DFT results

DFT (r2SCAN) run on MgRhScZn (F-43m), copper replacing rhodium (CuRh), on 1 of 8 sublattice sites finished: substitutional energy = 0.90 eV
hybrid DFT (HSE06) run on AuGeLa (P-6m2), indium replacing germanium (InGe), on 1 of 12 sublattice sites finished: substitutional energy = 0.61 eV
DFT (PBEsol) run on chalcopyrite AgAlS2, vanadium replacing aluminum, on 1 of 8 sublattice sites finished: substitutional energy = 1.40 eV
DFT (r2SCAN) run on GeInS3, cadmium replacing indium (CdIn) in a sheet, on 1 of 8 sublattice sites finished: substitutional energy = 1.34 eV
DFT (r2SCAN) run on delafossite AgGaO2 (R-3m), titanium replacing silver (TiAg), on 1 of 7 sublattice sites finished: substitutional energy = -0.88 eV
PET-OMat-S (machine-learned potential) run on Mg2Pb5S5Se2 (Cm), chlorine replacing sulfur (ClS) (site 5 of 5), on 1 of 15 sublattice sites finished: substitutional energy = -0.83 eV
r2SCAN+rVV10 run on Ca2MgO3 (Immm), S substituting for O (site 2 of 2), 1 in 15 finished: substitutional energy = 3.16 eV
r2SCAN+rVV10+SOC run on Ba2CuPtSb2 (P-6m2), tin replacing antimony (SnSb) (next to 3 Pt), on 1 of 8 sublattice sites finished: substitutional energy = 0.82 eV
LAK run on Ti8CN3 (P-4m2), O substituting for N (site 1 of 2), 1 in 6 (remark: doubtful: it includes the strain energy of another functional's geometry) finished: substitutional energy = -1.65 eV
DFT (r2SCAN) run on Pd2BiTe3 (P-3m1), Mo substituting for Bi, 1 in 6 finished: substitutional energy = 2.97 eV
DFT (r2SCAN) run on LiN2V (I-42d), zinc replacing lithium (Zn_{Li}), on 1 of 8 sublattice sites finished: substitutional energy = 1.18 eV
DFT-LDA run on alpha-cristobalite GeO2, indium replacing germanium (InGe), on 1 of 8 sublattice sites (remark: doubtful: it includes the strain energy of another functional's geometry) finished: substitutional energy = 3.64 eV
hybrid DFT (HSE06) run on Ca2Cl2NiO10Te4 (P-1), antimony replacing tellurium (SbTe) (4-fold site), on 1 of 8 sublattice sites finished: substitutional energy = 0.69 eV
r2SCAN+SOC run on Ag3Ti4 (I4/mmm), hafnium replacing titanium (HfTi) (site 1 of 2), on 1 of 20 sublattice sites (remark: doubtful: it includes the strain energy of another functional's geometry) finished: substitutional energy = 0.06 eV
N12 run on Al2NP (P3m1), oxygen replacing phosphorus (OP) (site 2 of 2), on 1 of 8 sublattice sites (remark: doubtful: it includes the strain energy of another functional's geometry) finished: substitutional energy = -3.65 eV
DFT (PBEsol) run on Zr3Ta3Al2C4 (P3m1), Zn substituting for Al (next to 6 Al, 3 Ta and 3 Zr), 1 in 6 finished: substitutional energy = 0.74 eV